First-principles data

DFT (PBEsol) gives Pb substituting for Al (site 1 of 2) in dhcp Al in P63/mmc (under +2% of biaxial strain in the (0001) plane, 1 in 36) a lattice constant a of 2.893 Å, a lattice constant c of 9.398 Å, a mean distance from the doped site to its 12 nearest neighbours of 2.986 Å and a change in volume per atom of 2.115 %.
DFT (PBE) predicts that bismuth replacing antimony in orthorhombic ordered AlAs0.75Sb0.25 in Pmm2, No. 25 (site fraction 1/4) has a theoretical widest gap near the Fermi level of 0.826 eV and a theoretical gap between filled and empty levels of 0.826 eV.